Crystal; Space group; Case; Theory; D(E) averaged from about 0.2 eV below to about 0.2 eV above EF [states/eV per atom]
Al3NiRu; I4mm, No. 107; (100) surface, 10.7 Å film; DFT-PBEsol; 0.467